Computed values

LaLuO₃ in R3̄, rhombohedral was studied in r²SCAN, where its mean atomic volume equals 15.5 A^3/atom.
Ag2Mg2TeO6 in C2/m was studied in r²SCAN, where its mean atomic volume equals 13.8 A^3/atom.
Within r²SCAN, La₄GeSi in C2/c, monoclinic is found to have a mean atomic volume of 30.2 A^3/atom.
Within r²SCAN, Mo₂AlC MAX phase in P6₃/mmc, hexagonal is found to have a mean atomic volume of 13.2 A^3/atom.
Within r²SCAN, olivine-type NaLuGeO₄ is found to have a mean atomic volume of 13.3 A^3/atom.
Ba2Au6ZnSi in Fm-3m was studied in r²SCAN, where its mean atomic volume equals 24.4 A^3/atom.
LaMg2Sb2 in P-3m1 was studied in r2SCAN+rVV10, where its mean atomic volume equals 28.8 A^3/atom.
SrPdGaGe2 in I-4m2 was studied in r²SCAN, where its mean atomic volume equals 20.1 A^3/atom.